Computed values

## Zr2IClBr4 (Amm2)
vdW-DF2 results
volume per atom: 34 Å³/atom

## orthorhombic Zn2Cd4MgTe7 (Imm2)
HSE06 results
calculated max. energy gap near EF: 1.788 eV
calculated HOMO-LUMO gap: 1.788 eV

## triclinic ordered PbSnS1.5Te0.5(100) surface (P-1), slab thickness = 13.8 Å
HSE06 results
remark: doubtful: the cells may differ in a second way, such as a distortion that only some of them made, so their differences needn't come from the stated change
VBM depth below vacuum: 5.3 eV

## tetragonal ordered LaNiGe0.5Si0.5 (P4mm), Si-site Ga, 1 in every 4 substituted
vdW-DF-cx results
remark: doubtful: it includes the strain energy of another functional's geometry
substitutional energy: 0.5 eV

## trigonal ordered In0.75Al0.25As(11-20) surface (P3m1), slab thickness = 8.4 Å
LDA results
VBM depth below vacuum: 5.3 eV

## 1T-silicon ditelluride
HSE06+D3(BJ) results
remark: doubtful
electronic density of states near the Fermi level (within about 0.4 eV): 0.294 states/eV per atom

## trigonal Cr2MnO8 (P-3), freestanding sheet, 2L
rVV10 results
cleavage energy Ecl: 0.3 J/m²

## trigonal gadolinium trihydride, neutral Gd vacancy, 24 atoms/cell
HISS results
electronic density of states near the Fermi level (within about 0.4 eV): 0.058 states/eV per atom
total spin moment per cell: 34.1 Bohr magnetons
largest local magnetic moment (spin contribution): 6.923 Bohr magnetons